Formula  Space group  Case  Theory  Remark  Result
CH2C* dissociation to CHC* + H* at the (111) surface of platinum  -  -  optB88-vdW//rev-vdW-DF2  the same calculation in rev-vdW-DF2 missed its lab check  activation barrier from the adsorbed reactant 1.55 eV
low quartz (SiO2)  -  defect pair of hafnium substituting for silicon and interstitial hydrogen (Hf_Si–H_i), spin state with total moment 0 μB for defect charge +1 and 1 μB for defect charge 0  DD-r2SCAN  one charge is never the lowest (negative U); from an extrapolated curve; such barriers missed their lab check, and real ones can be far lower  classical capture barrier from the configuration-coordinate curves (electron capture at charge +1) 0.46 eV
SiH3(NEt2) adsorbed on hydroxylated monoclinic HfO2(-111), with 2.3 terminal OH and 2.3 bridging OH per nm²  -  coverage 0.76 per nm², intact  r2SCAN+rVV10  not checked against measurements  adsorption energy (negative if bound) -1.55 eV
bare RuAl(110)  -  N atom (in C6H15NSi; bonded to 2 C and Si) of reacted SiH3(NiPr2) (split into C6H15NSi (on Al and Ru) and 2 × H (on Ru)), coverage 1.00 per nm²  PBEsol ΔSCF on r2SCAN+rVV10 geometries  not checked against measurements; other products may be lower  core-level N 1s binding-energy shift (relative to N bonded to 2 C and Si in gaseous SiH3(NiPr2), after adding the adsorbate-free surface's work function) -0.61 eV
reaction (MeCp)* + O* → cyclo[C(CH2)CHCHCHCH]* + OH* on Rh(111)  -  -  optB88-vdW//rev-vdW-DF2  the same calculation in rev-vdW-DF2 missed its lab check; the barrier may be too low, as DFT didn't follow the whole path  activation barrier from the separately adsorbed reactants 1.11 eV
AuAl in the amorphous state  -  generated by melt quenching  r2SCAN on PBEsol geometries  a learned potential made the glass  rough share of the projected density of states at the Fermi level (on Au) 75 %; rough share of the projected density of states at the Fermi level (on Al) 25 %
a 5-layer stack of WS2 in AbA CaC AbA CaC AbA stacking  -  sites lettered from the bottom, anions in capitals  optB86b-vdW  not checked against measurements  spacing between the facing atomic planes of layers 1 and 2 (from the bottom) 3.069 Å; spacing between the facing atomic planes of layers 2 and 3 (from the bottom) 3.067 Å; spacing between the facing atomic planes of layers 3 and 4 (from the bottom) 3.067 Å; spacing between the facing atomic planes of layers 4 and 5 (from the bottom) 3.069 Å
RhSi(011) surface reaction cyclo[CH(SiCl3)CHCHCHCH]* → cyclo[CH(SiCl2)CHCHCHCH]* + Cl* (MnP-type phase, silicon termination, unit cell with b < a < c)  -  -  harmonic transition-state theory on RPBE//rev-vdW-DF2  -  log10 of the forward rate constant in s⁻¹ (200 °C) -0.8; log10 of the forward rate constant in s⁻¹ (300 °C) 1.8; log10 of the forward rate constant in s⁻¹ (400 °C) 3.5; log10 of the backward rate constant in s⁻¹ (300 °C, per site at unit coverages) -5.8; log10 of the reaction probability per collision from the gas (300 °C) -14.0
(Mg, Ta) co-doped BaTiO3 perovskite (1 Mg and 2 Ta on Ti sites per 8 f.u.)  -  most stable configuration found, fully relaxed cell, monoclinic Cm, pseudocubic a ≤ b ≤ c, monodomain, constant strain, T = 0 K  LDA  the same calculation in r2SCAN+rVV10 missed its lab check; the cell is polar, so this may be a frozen ferroelectric's response  permittivity between fields of ±1 MV/cm (along c) 59.8; polarization induced by 1 MV/cm (along c, in the stiffer sense) 4.91 μC/cm²; energy density stored at 1 MV/cm (along c, in the stiffer sense) 2.38 J/cm³; polarization induced by 1 MV/cm (along c, in the softer sense) 5.51 μC/cm²; energy density stored at 1 MV/cm (along c, in the softer sense) 2.76 J/cm³
SiCl* on Si-precovered Mo(110), 16.9 Si nm⁻²  -  supercell area of 1.12 nm²  r2SCAN+rVV10//rev-vdW-DF2  the same calculation in rev-vdW-DF2 missed its lab check on clean surfaces; the surface itself rearranges  formation energy (against SiH4(g), HCl(g) and H2(g)) -0.97 eV
one Cu atom on free-standing monolayer 1H-WSe2 with a vacancy of one W and three of its Se neighbours (cut from the upper face)  -  -  HSE06+rVV10 on r2SCAN+rVV10 geometries  not checked against measurements; leaving the opening costs more; this method shows no barrier at that structure  barrier to pass through the sheet from where it lands (from below) -0.02 eV
4H-SiC  P63mc  vacancy of Si next to interstitial H, 4H polytype, charge -2, C1 but nearly Cs symmetry, local vibrational mode: the 3rd highest of 3, a bend or wag of H across its bond to C  r2SCAN  may lie within the host's longitudinal optical band  isotope shift of the harmonic wavenumber (¹³C in place of ¹²C at a C 1.10 Å from the defect's H) -9.9 cm-1
an O vacancy holding one H in amorphous In-Ga-Zn oxide (In:Ga:Zn = 5:1:6)  -  mean over sites, Fermi level at the conduction band minimum, against ½O2 and ½H2  HSE06  a learned potential made the glass; not checked against measurements; some of its traps are shallow in r2SCAN, and may ionise in a larger cell  formation energy (charge -1) 4.65 eV
the reaction CHCHCHCC* → CHCHCC* + CH* on Al-terminated Al3Ta(110)  -  -  RPBE//rev-vdW-DF2  not checked against measurements  reaction energy (each species adsorbed separately) 0.56 eV
β-Si3N4(0001) with 6.0 NH2 and 6.0 NH per nm²  -  band of the N-H stretch of weakly hydrogen-bonded NH bonded to two Si (one mode per cell) at the reacting site before the step N-H* + SiH3(NiPr2) → N-SiH3* + HNiPr2, 1.5 nm² cell  rev-vdW-DF2  -  mean length of the stretching bonds 1.032 Å
a shorted capacitor of polar (Pca21) ZrO2 (001) between Co-ended CoSi2(001) electrodes  -  8 cation planes thick, fluorite-type CoSi2 strained to fit the film, abrupt single-domain model, polarization counted from cubic fluorite  PBEsol with a finer k-mesh on r2SCAN+rVV10 geometries  the same calculation in HSE06 missed its lab check  electron barrier (interface that the polarization points away from) 1.26 eV; electron barrier (interface that the polarization points toward) 2.26 eV; hole barrier (interface that the polarization points away from) 2.60 eV; hole barrier (interface that the polarization points toward) 1.61 eV
Co  P6_3/mmc  interstitial oxygen (O_i), FM state, most stable position, O 6-fold coordinated to Co, O chemical potential from O2(g)  PBEsol on rescaled RPBE geometries  the same calculation in RPBE missed its lab check on heats of solution  solution energy (without zero-point energy) -0.12 eV; solution energy (with zero-point energy from RPBE) -0.09 eV
gas-phase reaction Zn(NEtMe)2 + NH3 → Zn(NH2)(NEtMe) + HNEtMe  -  -  PBE0-D3(BJ)  not checked against measurements; the saddle lies below the separated products; the barrier from the reactants' complex may be much higher  activation enthalpy at 298 K (one step, from separated reactants) -6.5 kJ/mol; activation entropy at 298 K and 1 bar (one step, from separated reactants) -160 J/(mol K)
HfSiO4  I41/amd  B on Si's site next to a vacancy of O, in its lowest form at each charge  HSEsol  the supercell may bias an open shell's anisotropy; not checked against measurements  lowest principal value of the elastic dipole (positive if it expands the crystal) (charge 0) -12.6 eV; middle principal value of the elastic dipole (positive if it expands the crystal) (charge 0) -8.2 eV; highest principal value of the elastic dipole (positive if it expands the crystal) (charge 0) -3.9 eV
ligand-elimination step Ru(CH2CHCH2)* + H* → Ru* + CH3CHCH2* on Ru(0001)  -  -  harmonic transition-state theory on r2SCAN+rVV10//rev-vdW-DF2  the same calculation in rev-vdW-DF2 missed its lab check on barriers; the saddle is only one stage's, and another may be higher; DFT didn't follow the whole path  log10 of the forward rate constant in s⁻¹ (200 °C, per site at unit coverages) -0.5; log10 of the forward rate constant in s⁻¹ (300 °C, per site at unit coverages) 1.7; log10 of the forward rate constant in s⁻¹ (400 °C, per site at unit coverages) 3.2; log10 of the backward rate constant in s⁻¹ (300 °C, per site at unit coverages) 5.5
unimolecular gas-phase decomposition of GaH(OH) to GaH + OH  -  -  r2SCAN-D4//ωB97X-D3(BJ)  not checked against measurements  bond dissociation energy at 0 K 3.09 eV
Cl⁻ formation from gaseous NbCl2 by electron-induced ion-pair dissociation, leaving NbCl⁺  -  -  B2GP-PLYP-D3(BJ)//ωB97X-D3(BJ)  not checked against measurements  thermochemical threshold energy at 0 K 8.71 eV
ZnInGaO4  R3m  tin substituting for indium (Sn_In), ordered approximant, 1e20 defects/cc, each with charge +1, excl. free-carrier scattering, directional avg.  r2SCAN + T-matrix and Boltzmann transport  this method missed its lab check on dopants that give free carriers; the defect's scattering is probably a little low; the real, disordered material conducts heat much less well; probably a little high, from the phonon mesh  reduction of the lattice thermal conductivity at 300 K 2.6 %; added thermal resistivity at 300 K 1.1 m K/kW
Ag  Fm-3m  In-Pt pair (In on Ag's site and Pt on Ag's site), 108-site supercell, 5.03 Å apart, on lattice sites 5.03 Å apart, sharing 2 host neighbours  r2SCAN  -  shortest Pt-Ag distance 2.88 Å; displacement of Pt off the lattice site 0.01 Å